r2SCAN predicts that GaAlAs2 (space group P-4m2) in which Be replaces 6.25% of the Ga atoms (6.8×10²⁰ cm⁻³) (chemically ordered alloy, periodic neutral impurities, r2SCAN lattice of the undoped host, spin-orbit coupling neglected) (remark: the same calculation in HSE06 missed its lab check) has an optical effective mass along c (undoped host with as many holes in rigid bands) of 0.482 m_e and an optical effective mass perpendicular to c (undoped host with as many holes in rigid bands) of 0.485 m_e. TASK on r2SCAN geometries predicts that ZnO (P63mc) with Ge on 2.08% of the Zn sites (8.8×10²⁰ cm⁻³) (periodic array of neutral dopants, at the undoped r2SCAN lattice, site symmetry 3m, no spin-orbit coupling) (remark: the same calculation in HSE06 missed its lab check) has an optical effective mass along c (undoped host with as many electrons in rigid bands) of 0.491 m_e and an optical effective mass perpendicular to c (undoped host with as many electrons in rigid bands) of 0.513 m_e. LAK on r2SCAN geometries gives crystalline InGaZnO4 (R3m) containing 7.7×10²⁰ cm⁻³ of substitutional La on 6.25% of the Zn positions (crystalline, Ga and Zn in distinct layers, ordered neutral dopants, lattice constants fixed at pristine r2SCAN values, SOC neglected) (remark: the same calculation in HSE06 missed its lab check) an optical effective mass along c (undoped host with as many electrons in rigid bands) of 0.400 m_e and an optical effective mass perpendicular to c (undoped host with as many electrons in rigid bands) of 0.391 m_e. HSE06 on r2SCAN geometries predicts that substitutionally In-doped w-CdS (P6₃mc), In_Cd at 2.78% site fraction of the Cd sublattice, 5.5×10²⁰ cm⁻³ (periodic dopant array, charge state q = 0, cell fixed to the undoped r2SCAN+rVV10 lattice, no SOC) (remark: this method missed its lab check) has an optical effective mass along c (undoped host with as many electrons in rigid bands) of 0.338 m_e and an optical effective mass perpendicular to c (undoped host with as many electrons in rigid bands) of 0.370 m_e. TASK on r2SCAN geometries predicts that heavily doped InGaZnO4 (R3m) in which 1.4×10²¹ cerium atoms per cm³ replace 11.1% of the zinc atoms (crystalline, Ga and Zn in distinct layers, ordered neutral dopants, lattice constants fixed at pristine r2SCAN values, SOC neglected) (remark: the same calculation in HSE06 missed its lab check) has an optical effective mass along c (undoped host with as many electrons in rigid bands) of 0.557 m_e and an optical effective mass perpendicular to c (undoped host with as many electrons in rigid bands) of 0.444 m_e. TASK on r2SCAN geometries gives rutile GeO2 (P42/mnm) with F at 1.04% of the O positions and a dopant density of 7.5 × 10²⁰ /cm³ (neutral dopants on a regular lattice, r2SCAN cell of the dopant-free crystal, SOC off) (remark: the same calculation in HSE06 missed its lab check) an optical effective mass along c (undoped host with as many electrons in rigid bands) of 0.375 m_e and an optical effective mass perpendicular to c (undoped host with as many electrons in rigid bands) of 0.460 m_e.